Task: estimate the DFT-r2SCAN result for orthorhombic BiHo₄S₂ (Cmcm).
Answer: density 9.04 g cm⁻³, energy above the convex hull of competing phases 5 meV atom⁻¹ and density of states at the Fermi energy 0.29 per eV per atom

Task: estimate the DFT-r2SCAN result for monoclinic MoScO₂ (P2₁/m) (no spin).
Answer: density 5.34 g cm⁻³, cohesive energy E_c 6.44 eV atom⁻¹ and density of states at the Fermi energy 0.07 per eV per atom

Task: estimate the DFT-r2SCAN result for 4H-silver.
Answer: density 10.35 g cm⁻³, energy above the convex hull of competing phases 3 meV atom⁻¹, cohesive energy E_c 2.87 eV atom⁻¹ and density of states at the Fermi energy 0.26 per eV per atom
When Ag (fcc) is measured, the cohesive energy is 286 kJ/mol (heat of atomization). When Ag (phase not stated) is measured, the density is 10.5 g/cm³ (293 K, cubic).

Task: estimate the DFT-r2SCAN result for monoclinic W₂Ce₂Si₂C (C2/m).
Answer: density 9.09 g cm⁻³, energy above the convex hull of competing phases -28 meV atom⁻¹, cohesive energy E_c 6.34 eV atom⁻¹ and density of states at the Fermi energy 0.65 per eV per atom

Q: What does r2SCAN+rVV10 give for orthorhombic SnCdK₂O₄ (Pmn2₁)?
A: The density is 4.15 g cm⁻³, the energy above the convex hull of competing phases is 116 meV atom⁻¹ and the cohesive energy E_c is 3.85 eV atom⁻¹.

Q: What does r2SCAN+rVV10 give for cubic TaK₃Se₄ (I4̄3m)?
A: The density is 4.07 g cm⁻³, the energy above the convex hull of competing phases is 12 meV atom⁻¹ and the cohesive energy E_c is 4.04 eV atom⁻¹.

Task: estimate the DFT-r2SCAN result for orthorhombic In₆CoY₂ (Cmmm).
Answer: density 6.98 g cm⁻³, energy above the convex hull of competing phases 215 meV atom⁻¹, cohesive energy E_c 3.29 eV atom⁻¹ and density of states at the Fermi energy 0.53 per eV per atom

Task: estimate the DFT-r2SCAN result for cubic Co₂₄Fe₇As (Pm3̄m).
Answer: density 8.78 g cm⁻³, energy above the convex hull of competing phases 116 meV atom⁻¹, cohesive energy E_c 4.65 eV atom⁻¹ and density of states at the Fermi energy 0.52 per eV per atom

Q: What does DFT-r2SCAN give for hexagonal SnCo (P6₃/mmc)?
A: The density is 8.53 g cm⁻³, the cohesive energy E_c is 3.91 eV atom⁻¹ and the density of states at the Fermi energy is 0.507 per eV per atom.

Q: What does DFT-r2SCAN give for orthorhombic SnPtMg₂ (Pbca) (no spin)?
A: The density is 7.70 g cm⁻³, the cohesive energy E_c is 3.70 eV atom⁻¹ and the density of states at the Fermi energy is 0.311 per eV per atom.

Task: estimate the DFT-r2SCAN result for chalcopyrite lithium indium selenide.
Answer: density 4.41 g cm⁻³, energy above the convex hull of competing phases -72 meV atom⁻¹ and cohesive energy E_c 3.31 eV atom⁻¹
Experiment gives LiInSe2 (orthorhombic, Pna21) a density of 4.47 g/cm³.

Q: What does DFT-r2SCAN give for layered perovskite strontium pyroniobate (Cmc2₁)?
A: The density is 5.15 g cm⁻³, the energy above the convex hull of competing phases is -9 meV atom⁻¹ and the cohesive energy E_c is 6.50 eV atom⁻¹.
Experiment gives it a density of 5.206 g/cm³ (from XRD lattice parameters).

Task: estimate the DFT-r2SCAN result for orthorhombic TlCdZr₂ (Cmmm).
Answer: density 9.47 g cm⁻³, energy above the convex hull of competing phases 6 meV atom⁻¹, cohesive energy E_c 3.81 eV atom⁻¹ and density of states at the Fermi energy 0.68 per eV per atom

Q: What does DFT-r2SCAN give for NiCr2S4 (C2/m)?
A: The density is 4.28 g cm⁻³ and the energy above the convex hull of competing phases is 11 meV atom⁻¹.

Q: What does r2SCAN+rVV10 give for NaCuTe2 (P21/c)?
A: The density is 5.41 g cm⁻³, the energy above the convex hull of competing phases is 34 meV atom⁻¹ and the cohesive energy E_c is 3.01 eV atom⁻¹.

Task: estimate the DFT-r2SCAN result for NaBa3Ir2O9 (P63/mmc).
Answer: density 7.38 g cm⁻³, energy above the convex hull of competing phases -37 meV atom⁻¹ and cohesive energy E_c 5.09 eV atom⁻¹

Q: What does DFT-HSE06 give for triclinic Ag₁₆Ge₇RuO₂₄ (P1)?
A: The density is 6.37 g cm⁻³ and the energy above the convex hull of competing phases is 53 meV atom⁻¹.

Q: What does r2SCAN+rVV10 give for Nd10Bi3Te3 (P-62m)?
A: The density is 8.32 g cm⁻³, the energy above the convex hull of competing phases is 3 meV atom⁻¹ and the density of states at the Fermi energy is 0.54 per eV per atom.

Task: estimate the r2SCAN+rVV10 result for rhombohedral IrAgS₂ (R3̄m).
Answer: density 7.81 g cm⁻³, energy above the convex hull of competing phases 29 meV atom⁻¹ and cohesive energy E_c 4.60 eV atom⁻¹

Q: What does DFT-r2SCAN give for tetragonal Zn₇Cd₈NbSi₁₆P₃₂ (I4̄)?
A: The density is 3.72 g cm⁻³, the energy above the convex hull of competing phases is 57 meV atom⁻¹ and the cohesive energy E_c is 3.56 eV atom⁻¹.

Task: estimate the DFT-r2SCAN result for tetragonal VTaN (P4/nmm).
Answer: density 11.81 g cm⁻³, energy above the convex hull of competing phases 63 meV atom⁻¹, cohesive energy E_c 6.78 eV atom⁻¹ and density of states at the Fermi energy 0.41 per eV per atom

Task: estimate the r2SCAN+rVV10 result for FeCo4Al (P3m1).
Answer: density 7.82 g cm⁻³, energy above the convex hull of competing phases 38 meV atom⁻¹, cohesive energy E_c 4.99 eV atom⁻¹ and density of states at the Fermi energy 0.63 per eV per atom

Q: What does r2SCAN+rVV10 give for cubic InPdSb (F4̄3m)?
A: The density is 8.52 g cm⁻³, the energy above the convex hull of competing phases is 38 meV atom⁻¹, the cohesive energy E_c is 3.69 eV atom⁻¹ and the density of states at the Fermi energy is 0.31 per eV per atom.

Q: What does DFT-r2SCAN give for neodymium dititanate pyrochlore?
A: The density is 6.00 g cm⁻³ and the energy above the convex hull of competing phases is 44 meV atom⁻¹.
When Nd2Ti2O7 (P21/m) is measured, the density is 5850 kg/m³.